Relaxed structures from a DFT study of interstitial O near the interface of amorphous Al2O3 on amorphous InGa3Zn2O8

They can include metastable forms and reference structures, such as a clean host or a free molecule. Learned potentials proposed many of the starting structures, and made any amorphous part.

A periodic cell (Al52Ga30In10O159Zn20, charge -1, net moment 1 μB), relaxed in HSE06:
271
Lattice="11 0 0 0 11 0 0 0 25.3497" pbc="T T T"
Ga 8.384 3.931 0.235
O 7.878 9.346 0.241
O 0.293 9.891 0.285
In 2.541 3.885 0.413
Zn 7.556 0.296 0.689
Zn 3.603 0.671 0.674
O 5.628 7.181 0.736
Ga 9.598 9.065 0.941
Ga 5.549 5.224 0.955
Ga 3.447 7.324 0.991
O 3.695 5.457 1.123
O 5.792 3.165 1.203
O 8.967 5.48 1.16
In 10.995 6.173 1.248
O 1.521 7.706 1.185
O 8.996 2.848 1.608
O 2.983 2.293 1.681
Zn 10.944 2.867 1.67
O 3.299 10.106 1.741
O 0.355 0.979 1.751
Zn 1.453 9.694 1.896
O 9.009 10.53 2.143
O 6.298 0.334 2.173
O 9.901 7.781 2.346
O 0.764 4.467 2.354
Ga 6.066 2.074 2.619
O 6.006 5.486 2.785
Zn 8.329 6.38 2.797
O 3.949 7.806 2.755
O 7.277 7.976 3.098
Ga 10.307 0.369 3.16
Zn 8.708 3.627 3.312
Ga 5.637 7.269 3.3
In 7.313 9.989 3.446
Ga 2.852 2.007 3.467
Ga 3.874 9.853 3.452
O 0.403 9.825 3.611
O 7.314 2.386 3.938
O 4.681 2.507 3.873
Zn 4.816 4.548 3.936
O 0.995 6.72 3.897
Ga 10.754 8.061 3.971
O 2.895 0.338 4.129
Ga 1.302 4.804 4.09
O 10.026 1.815 4.317
O 8.698 5.201 4.331
Zn 2.85 7.122 4.323
O 5.456 9.735 4.362
O 1.796 2.944 4.592
O 3.137 5.196 4.671
O 8.648 10.634 4.936
O 3.017 8.904 5.027
O 5.179 7.184 5.131
Zn 1.653 10.311 5.134
Ga 8.319 1.475 5.24
Ga 5.48 2.403 5.596
O 5.925 4.205 5.629
O 10.073 7.981 5.648
O 0.547 4.689 5.822
Zn 10.701 2.914 5.921
Ga 4.707 8.833 5.96
O 6.665 1.127 6.15
In 7.82 4.939 6.245
Zn 4.825 5.84 6.419
O 8.766 2.822 6.523
In 2.447 3.841 6.561
Zn 10.777 6.298 6.639
In 9.082 9.48 6.673
O 0.652 10.287 6.722
O 4.055 2.413 6.775
O 4.623 10.415 6.987
O 7.071 9.069 7.164
Ga 6.402 10.774 7.446
O 0.969 2.511 7.495
O 9.213 5.678 7.498
O 1.324 7.068 7.531
O 6.335 5.932 7.649
O 3.643 5.072 7.736
O 4.27 8.005 7.74
Zn 1.497 0.652 7.765
Ga 0.887 8.772 7.822
O 8.69 0.164 8.01
Ga 4.445 1.876 8.488
In 8.049 2.189 8.507
O 10.127 8.936 8.527
Ga 3.912 9.747 8.631
Zn 2.927 6.718 8.69
O 6.126 1.127 8.757
In 6.22 7.733 8.769
O 3.166 0.653 8.865
Ga 5.455 4.765 8.975
O 2.118 9.397 8.987
O 7.147 3.957 9.12
Ga 0.426 2.721 9.34
Zn 8.875 5.11 9.308
O 0.216 0.779 9.529
O 9.665 3.171 9.549
O 5.553 9.619 9.579
O 4.486 3.244 9.704
Ga 9.601 10.822 9.668
O 1.687 3.928 9.886
O 4.892 6.257 9.936
O 7.895 7.224 9.915
Ga 9.611 7.863 9.971
O 10.324 6.235 10.285
Zn 1.877 10.962 10.326
O 8.275 0.929 10.498
Zn 6.423 0.085 10.566
O 2.331 7.021 10.735
Ga 3.16 3.21 11.018
O 9.824 9.452 11.014
In 0.965 5.406 11.231
O 2.053 1.698 11.335
O 2.985 9.911 11.459
In 9.025 2.603 11.657
Zn 7.686 6.382 11.722
Ga 4.206 6.465 11.684
O 10.926 3.486 11.998
O 3.236 4.826 12.008
Ga 2.192 8.413 12.038
O 8.254 4.608 12.098
O 5.606 0.474 12.3
O 5.92 7.014 12.302
Zn 3.556 0.41 12.577
O 4.166 2.405 12.592
Ga 0.927 1.611 12.81
O 8.382 7.922 12.91
Ga 9.799 9.093 12.878
O 10.128 1.168 12.978
O 0.572 8.314 13.046
O 3.432 7.527 13.081
Ga 5.87 2.189 13.331
O 7.694 2.356 13.32
O 0.552 5.638 13.325
Ga 6.622 8.252 13.497
O 1.815 0.14 13.553
Al 10.99 4.037 13.691
Zn 3.791 4.056 13.712
O 6.553 10.071 13.741
Al 7.842 4.171 13.767
O 5.921 4.129 13.868
O 1.267 2.882 14.094
Al 0.63 7.042 14.339
O 9.743 9.999 14.485
O 9.506 3.873 14.601
Ga 9.582 0.876 14.739
O 7.627 5.674 14.771
Al 3.693 7.499 14.887
O 4.074 5.697 14.997
O 5.75 7.529 15.032
O 5.503 1.507 15.092
O 3.326 9.34 15.101
Al 5.85 5.518 15.153
Al 1.976 10.516 15.159
Al 6.458 10.979 15.239
O 2.016 6.836 15.35
O 10.274 7.285 15.409
O 3.241 3.448 15.598
O 8.058 0.509 15.841
Al 1.507 2.547 15.879
Al 2.523 5.168 15.924
Al 8.66 6.58 15.92
O 10.605 1.883 16.013
Al 9.968 8.989 15.999
O 2.331 0.974 16.074
O 8.25 8.35 16.107
O 0.685 9.694 16.087
Al 4.789 2.774 16.207
O 0.843 4.292 16.168
Al 9.874 3.587 16.425
O 5.756 9.846 16.392
O 5.825 4.201 16.494
Al 6.544 8.195 16.678
Al 4.094 9.435 16.697
O 8.137 2.928 16.991
O 9.096 5.182 16.961
O 4.119 7.717 16.994
O 6.953 6.422 17.143
Al 7.36 4.517 17.339
Al 8.034 1.266 17.474
O 4.4 1.979 17.691
O 2.691 5.352 17.659
O 2.971 10.228 17.687
O 1.641 2.546 17.842
Al 1.218 9.643 17.8
Al 2.777 1.055 17.943
O 10.275 9.123 18.13
Al 2.974 7.023 18.156
O 6.613 0.626 18.305
O 10.393 3.472 18.256
Al 1.242 4.362 18.255
O 1.5 7.983 18.263
O 6.844 8.573 18.419
O 9.429 0.819 18.477
Al 0.013 1.815 18.547
O 0.967 0.21 18.623
O 0.203 5.756 18.624
Al 7.347 6.9 18.903
Al 9.542 5.077 18.955
Al 10.846 7.456 18.971
O 7.592 4.808 19.086
O 9.086 6.906 19.093
Al 5.239 1.58 19.227
Al 9.544 10.259 19.348
Al 6.463 10.091 19.363
O 3.512 0.951 19.693
O 4.824 9.388 19.702
O 3.574 6.837 19.788
O 1.961 4.265 20.048
O 6.058 2.949 20.133
O 6.073 6.484 20.084
O 8.043 10.029 20.209
O 0.55 1.899 20.278
Al 1.052 0.162 20.5
Al 6.267 4.741 20.501
O 5.865 0.506 20.624
O 2.177 9.755 20.61
O 9.859 4.731 20.688
O 0.27 7.527 20.694
Al 5.006 7.852 20.656
Al 3.844 10.479 20.689
Al 3.027 5.502 20.784
O 10.501 10.35 20.799
Al 1.398 3.061 21.224
O 4.457 4.625 21.385
Al 6.673 1.872 21.474
Al 0.132 5.842 21.517
Al 1.818 8.152 21.542
O 6.328 8.582 21.676
O 1.891 6.256 21.904
O 3.676 8.214 21.902
Al 7.699 9.564 21.89
O 8.347 2.357 21.991
O 7.278 4.894 22.038
Al 8.971 4.238 22.16
O 1.099 0.394 22.297
O 2.771 2.464 22.251
O 0.498 3.986 22.393
O 4.013 10.949 22.481
Al 4.223 3.407 22.65
Al 10.713 10.172 22.606
O 9.187 9.053 22.727
O 5.717 2.474 22.845
O 9.887 6.044 22.778
O 7.212 0.081 22.869
Al 2.574 0.839 23.043
O 0.904 8.823 23.051
Al 8.524 1.344 23.461
Al 6.658 5.771 23.452
O 5.091 6.402 23.462
Al 4.304 7.924 23.491
Al 5.477 10.804 23.514
Al 9.336 7.476 23.558
O 10.028 0.47 23.887
O 9.332 3.794 23.955
Al 0.099 3.968 24.067
O 7.668 7.107 24.051
O 5.46 9.155 24.175
O 4.114 3.485 24.415
O 2.971 8.022 24.645
O 2.163 0.565 24.699
Al 5.773 2.59 24.765
O 6.706 4.584 24.841
Al 1.139 8.387 24.789
O 5.178 0.865 24.89
O 7.594 1.905 24.867
O 0.986 5.141 25.02
O 10.35 7.702 25.002
O 0.562 2.591 25.075
Al 6.658 8.187 25.069
Al 0.45 0.748 25.228

A periodic cell (Al52Ga30In10O159Zn20, charge -2), relaxed in HSE06:
271
Lattice="11 0 0 0 11 0 0 0 25.3497" pbc="T T T"
Ga 8.382 3.919 0.238
O 7.877 9.344 0.24
O 0.291 9.881 0.28
In 2.535 3.877 0.444
Zn 7.585 0.305 0.701
Zn 3.6 0.65 0.687
O 5.609 7.177 0.71
Ga 9.599 9.053 0.938
Ga 5.546 5.225 0.973
Ga 3.456 7.324 1.001
O 3.692 5.453 1.123
O 5.789 3.16 1.211
O 8.976 5.466 1.157
O 1.522 7.698 1.186
In 0.004 6.162 1.26
O 9.005 2.831 1.601
O 2.983 2.27 1.693
Zn 10.95 2.839 1.679
O 3.307 10.061 1.726
O 0.352 0.952 1.768
Zn 1.45 9.697 1.899
O 9.019 10.525 2.133
O 6.306 0.327 2.169
O 0.782 4.438 2.343
O 9.9 7.77 2.333
Ga 6.076 2.067 2.628
O 6.009 5.488 2.796
Zn 8.317 6.344 2.797
O 3.958 7.775 2.775
O 7.286 7.952 3.082
Ga 10.302 0.347 3.199
Zn 8.759 3.586 3.33
Ga 5.646 7.265 3.369
Ga 3.879 9.792 3.446
In 7.323 9.97 3.429
Ga 2.872 1.981 3.486
O 0.413 9.804 3.615
O 7.343 2.373 3.92
O 4.695 2.483 3.884
O 0.98 6.692 3.888
Zn 4.832 4.533 3.959
Ga 10.752 8.043 3.961
O 2.919 0.294 4.11
Ga 1.309 4.759 4.089
O 10.026 1.816 4.34
O 8.701 5.176 4.33
Zn 2.835 7.09 4.348
O 5.475 9.637 4.321
O 1.806 2.906 4.606
O 3.129 5.176 4.613
O 8.69 10.613 4.894
O 3.051 8.864 5.044
Zn 1.693 10.276 5.143
Ga 8.303 1.445 5.242
O 5.219 7.119 5.191
Ga 5.47 2.356 5.622
O 5.939 4.162 5.637
O 10.029 7.944 5.616
O 0.512 4.654 5.798
Zn 10.689 2.884 6.025
Ga 4.773 8.798 5.982
O 6.644 1.036 6.073
In 7.824 4.908 6.242
Zn 4.823 5.769 6.488
O 8.745 2.779 6.553
In 2.402 3.815 6.598
Zn 10.772 6.283 6.605
In 9.027 9.425 6.64
O 0.636 10.287 6.687
O 4.049 2.426 6.787
O 4.63 10.409 6.949
O 7.008 8.999 7.063
O 9.22 5.647 7.491
O 1.275 7.097 7.505
Ga 6.416 10.746 7.499
O 0.994 2.514 7.584
O 3.501 5.135 7.68
O 6.347 5.825 7.711
Zn 1.475 0.645 7.765
O 4.287 7.996 7.775
Ga 0.858 8.797 7.814
O 8.573 0.075 7.996
Ga 4.452 1.926 8.51
O 10.086 8.921 8.505
In 8.128 2.171 8.556
Ga 3.92 9.777 8.594
O 6.156 1.227 8.683
Zn 2.874 6.723 8.665
In 6.222 7.714 8.761
O 3.195 0.669 8.869
O 2.127 9.412 8.942
Ga 5.662 4.748 9.165
O 7.319 3.946 9.304
Zn 9.062 5.019 9.306
O 0.201 0.639 9.43
O 5.649 9.711 9.431
Ga 0.597 2.645 9.581
O 9.805 3.106 9.563
Ga 9.586 10.768 9.637
O 4.536 3.304 9.718
O 1.79 4.054 9.89
O 4.992 6.263 9.986
O 7.86 7.246 9.954
Ga 9.574 7.848 9.956
O 10.332 6.247 10.281
Zn 1.876 10.96 10.312
Zn 6.441 0.167 10.513
O 8.325 0.952 10.461
O 2.367 7.08 10.708
O 9.778 9.421 11.003
O 1.757 1.833 11.091
Ga 3.189 3.283 11.065
In 1.014 5.473 11.223
O 3.057 9.945 11.392
In 9.069 2.608 11.667
Zn 7.705 6.322 11.739
Ga 4.282 6.502 11.72
O 10.884 3.658 11.958
O 3.331 4.916 12.043
Ga 2.249 8.463 12.007
O 5.628 0.713 12.076
O 8.167 4.508 12.153
O 5.976 7.018 12.359
Zn 3.741 0.379 12.527
O 3.86 2.407 12.62
Ga 1.01 1.598 12.801
O 10.217 1.171 12.857
Ga 9.797 9.091 12.857
O 8.466 7.813 12.976
O 0.629 8.386 13.019
O 3.473 7.59 13.084
Ga 5.914 2.048 13.271
O 0.634 5.694 13.311
O 1.927 0.15 13.488
Ga 6.696 8.24 13.548
O 7.915 2.191 13.58
O 5.956 3.836 13.74
Zn 3.959 4.085 13.707
Al 10.989 4.115 13.65
Al 7.778 4.105 13.836
O 6.636 9.988 13.86
O 1.21 2.911 14.062
Al 0.715 7.105 14.291
O 9.681 10.069 14.411
Ga 9.356 1.027 14.562
O 9.518 4.083 14.613
O 7.497 5.642 14.813
Al 3.723 7.533 14.892
O 4.156 5.721 15.048
O 5.465 1.426 15.066
O 5.743 7.612 15.112
O 3.326 9.364 15.118
Al 1.971 10.539 15.117
O 2.062 6.839 15.336
O 10.319 7.331 15.309
Al 6.45 10.928 15.275
O 3.228 3.461 15.58
Al 5.851 5.77 15.586
Al 8.767 6.53 15.733
Al 1.45 2.568 15.835
O 8.042 0.448 15.903
O 10.513 1.948 15.902
Al 2.555 5.166 15.911
Al 9.935 9.042 15.888
O 0.654 9.709 16.043
O 2.263 0.995 16.053
Al 4.773 2.733 16.146
O 8.276 8.248 16.112
O 0.84 4.319 16.181
Al 9.864 3.619 16.4
O 5.818 4.146 16.506
O 5.739 9.868 16.502
Al 6.577 8.252 16.709
Al 4.07 9.445 16.728
O 8.142 2.931 16.973
O 9.033 5.235 16.951
O 4.071 7.729 17.015
O 6.708 6.396 17.176
Al 7.35 4.477 17.355
Al 8.04 1.267 17.472
O 4.377 1.961 17.655
O 2.681 5.365 17.655
O 2.922 10.251 17.677
O 1.599 2.557 17.835
Al 1.163 9.665 17.771
Al 2.741 1.072 17.919
O 10.365 3.504 18.243
Al 1.216 4.387 18.216
Al 2.926 7.039 18.159
O 10.258 9.152 18.155
O 6.619 0.659 18.339
O 1.462 8.008 18.252
O 6.882 8.574 18.445
O 9.423 0.859 18.505
O 0.936 0.227 18.627
Al 10.995 1.847 18.569
O 0.177 5.785 18.602
Al 7.307 6.875 18.909
Al 9.529 5.102 18.958
Al 10.81 7.486 18.967
O 7.571 4.822 19.087
O 9.049 6.909 19.11
Al 5.215 1.592 19.204
Al 6.458 10.104 19.368
Al 9.54 10.293 19.36
O 3.485 0.977 19.68
O 4.813 9.398 19.685
O 3.536 6.857 19.791
O 1.931 4.286 20.043
O 6.038 2.954 20.131
O 6.039 6.483 20.101
O 8.034 10.078 20.224
O 0.536 1.913 20.292
Al 1.049 0.171 20.501
Al 6.233 4.742 20.518
O 5.812 0.511 20.629
O 2.183 9.773 20.619
O 9.852 4.733 20.684
O 0.261 7.531 20.689
Al 4.984 7.867 20.654
Al 3.853 10.515 20.679
Al 3.005 5.513 20.782
O 10.497 10.358 20.811
Al 1.39 3.077 21.223
O 4.432 4.624 21.383
Al 6.648 1.872 21.472
Al 0.122 5.851 21.516
Al 1.814 8.164 21.537
O 6.319 8.601 21.655
O 1.878 6.264 21.913
O 3.669 8.215 21.908
Al 7.691 9.575 21.89
O 8.328 2.358 21.986
O 7.266 4.893 22.041
Al 8.964 4.245 22.16
O 1.089 0.402 22.304
O 2.756 2.471 22.256
O 0.487 3.993 22.398
O 4.001 10.957 22.486
Al 10.708 10.177 22.612
Al 4.206 3.414 22.661
O 9.176 9.056 22.728
O 5.703 2.485 22.847
O 9.865 6.047 22.767
O 7.195 0.09 22.867
Al 2.563 0.844 23.051
O 0.898 8.826 23.051
O 5.084 6.393 23.437
Al 8.512 1.349 23.458
Al 6.652 5.767 23.461
Al 4.298 7.914 23.493
Al 5.464 10.804 23.517
Al 9.327 7.478 23.557
O 10.013 0.468 23.891
O 9.327 3.788 23.952
Al 0.096 3.953 24.074
O 7.659 7.108 24.051
O 5.456 9.152 24.167
O 4.1 3.481 24.426
O 2.968 8.012 24.646
O 2.158 0.558 24.707
Al 5.759 2.589 24.774
Al 1.138 8.378 24.789
O 5.165 0.865 24.891
O 7.585 1.907 24.867
O 6.702 4.584 24.85
O 0.981 5.126 25.025
O 10.35 7.693 24.995
O 0.552 2.573 25.08
Al 6.653 8.191 25.072
Al 0.445 0.735 25.238
